[HSEsol] SnPtSe4, sheet: theoretical energy band gap = 1.54 eV
[LDA] GeSiO4 (space group Cmmm) (remark: doubtful: it includes the strain energy of another functional's geometry): formation energy per atom = -2.52 eV atom⁻¹